{"compound": "RuCoAl2", "space_group": "R-3m", "system": "Zn substituting for Co, 1 in 8", "method": "r²SCAN", "density of states N(E) averaged over approximately EF ± 0.4 eV [states/eV per atom]": 0.352}
{"compound": "CoV3", "space_group": "Pm-3n", "system": "neutral cobalt vacancy, 32-atom cell", "method": "PBE", "density of states N(E) averaged over approximately EF ± 0.4 eV [states/eV per atom]": 1.087}
{"compound": "MoW2GeSi5", "space_group": "Cm", "method": "r²SCAN", "density of states N(E) averaged over approximately EF ± 0.4 eV [states/eV per atom]": 0.111}
{"compound": "MoTiN2", "space_group": "P-3m1", "system": "oxygen substituting for nitrogen, 1 in 18", "method": "PBE", "density of states N(E) averaged over approximately EF ± 0.4 eV [states/eV per atom]": 0.314}
{"compound": "Pt4GeSi3", "space_group": "Pmc21", "method": "PBEsol", "density of states N(E) averaged over approximately EF ± 0.4 eV [states/eV per atom]": 0.252}
{"compound": "Mo6PtAl", "space_group": "Pm-3", "method": "PBEsol", "density of states N(E) averaged over approximately EF ± 0.4 eV [states/eV per atom]": 0.650}
{"compound": "Al4CuCo2Ir", "space_group": "R-3m", "system": "silver substituting for copper, 1 in 4", "method": "PBEsol", "remark": "doubtful", "density of states N(E) averaged over approximately EF ± 0.4 eV [states/eV per atom]": 0.467}
{"compound": "Si8GeC7", "space_group": "Pm", "method": "r²SCAN", "density of states N(E) averaged over approximately EF ± 0.4 eV [states/eV per atom]": 0.096}
{"compound": "C15 V2Zr", "system": "neutral vanadium-on-zirconium antisite defect, 24-atom cell", "method": "AM05", "density of states N(E) averaged over approximately EF ± 0.4 eV [states/eV per atom]": 1.859}
{"compound": "YLi2", "space_group": "Fd-3m", "system": "neutral lithium vacancy, 24-atom cell", "method": "r²SCAN", "remark": "doubtful: the average over energy may be far from the value at the Fermi level itself, and can even change the other way", "density of states N(E) averaged over approximately EF ± 0.4 eV [states/eV per atom]": 0.854}
{"compound": "omega-phase titanium", "system": "hafnium on a lattice site (11-fold site), 11.1% Hf", "method": "PBEsol", "density of states N(E) averaged over approximately EF ± 0.4 eV [states/eV per atom]": 1.146}
{"compound": "cubic Laves phase Zn2Hf", "system": "molybdenum substituting for hafnium, 1 in 8", "method": "PBEsol", "density of states N(E) averaged over approximately EF ± 0.4 eV [states/eV per atom]": 0.850}